PBEsol gives a complex of a Sb substitutional and a S substitutional in diamond-cubic Ge (Fd-3m) (at the experimental lattice parameters, charge state +1, C_3v symmetry) an average distance between the defect S and its 3 neighbouring Ge atoms in a supercell of 64 lattice sites sampled at a single k-point of 2.399 Å.